low-density a-InGaZnO₄ (ρ = 5.53 g/cm³), H atom (of a hydroxyl; nearest O at 0.999 and 1.74 Å; its O has Ga at 1.94 Å (which has 5 O), In at 2.22 Å (6 O), In at 2.53 Å (6 O)) at interstitial H (charge -1; as a hydroxyl; nearest metals In at 2.5 Å, Ga at 2.6 Å, In at 2.8 Å, In at 2.8 Å and Zn at 2.9 Å) by LAK on r2SCAN geometries (remark: such values missed their lab check, which had only other elements; a learned potential made the glass; it may ionize in a larger cell; metals trap two of the electrons, and in HSE06 such forms are almost never as stable as charge +1) => ²H C_Q 0.199 MHz, asymmetry ηQ of the quadrupole coupling tensor 0.05